First-principles data

Formula  Space group  Case  Theory  Result
TiNiIn  P63/mmc  on the lattice of TiPtIn  PBEsol  density of states within about 0.2 eV of the Fermi level 0.837 states/eV per atom; largest spin moment on one atom 0.000 μB; Drude plasma energy (mean over directions) 4.227 eV; Drude plasma energy (in the basal plane) 2.586 eV; Drude plasma energy (along c) 6.342 eV; resistivity times mean free path, ρλ (mean over directions) 10.48 10⁻¹⁶ Ω m²
ordered Hf$_{0.5}$Zr$_{0.5}$Cu  P4mm, No. 99  keeping the HfZrAg$_{2}$ lattice  r2SCAN  density of states within about 0.2 eV of the Fermi level 0.617 states/eV per atom; mean Fermi velocity 4.089 10⁵ m/s; Drude plasma energy (mean over directions) 4.168 eV; Drude plasma energy (in the basal plane) 4.561 eV; Drude plasma energy (along c) 3.242 eV; resistivity times mean free path, ρλ (mean over directions) 13.07 10⁻¹⁶ Ω m²
ScLa$_{4}$  R$\bar{3}$m, No. 166  at 2 GPa  rMS-RPBEl  density of states within about 0.2 eV of the Fermi level 1.542 states/eV per atom
B2 FeSi  -  at 6 GPa  AM05  density of states within about 0.2 eV of the Fermi level 0.359 states/eV per atom; mean Fermi velocity 1.962 10⁵ m/s
Sc$_{3}$Sb  Pm$\bar{3}$n, No. 223  -  r²SCAN+D3(BJ)  density of states within about 0.2 eV of the Fermi level 1.140 states/eV per atom
SnAu$_{2}$Ba$_{2}$  Immm, No. 71  ε$_{biax}$ = +1.5% in the (100) plane  AM05  density of states within about 0.2 eV of the Fermi level 0.360 states/eV per atom
Sn3C  Imm2  -  PBEsol  density of states within about 0.2 eV of the Fermi level 0.257 states/eV per atom
IrPt2Pd  P4/mmm  -  r²SCAN+SOC  density of states within about 0.2 eV of the Fermi level 1.524 states/eV per atom
1T-VSe$_{2}$  -  ε$_{biax}$ = -0.8% in the (0001) plane  PBEsol  density of states within about 0.2 eV of the Fermi level 0.665 states/eV per atom; mean Fermi velocity 3.052 10⁵ m/s; spin polarisation near the Fermi level 0.26 %; largest spin moment on one atom 0.466 μB
Sn2O  P-3m1  -  LDA  density of states within about 0.2 eV of the Fermi level 0.436 states/eV per atom; mean Fermi velocity 9.063 10⁵ m/s
AlZnRh$_{2}$  Fm$\bar{3}$m, No. 225  +2% strain along the [001] axis, no transverse cell relaxation  HISS  density of states within about 0.2 eV of the Fermi level 0.204 states/eV per atom; mean Fermi velocity 10.73 10⁵ m/s; energy relative to the unstrained cell 5.316 meV/atom; uniaxial stress, positive in tension 6.447 GPa
TaV4CN4  P3m1  -  r2SCAN  density of states within about 0.2 eV of the Fermi level 0.398 states/eV per atom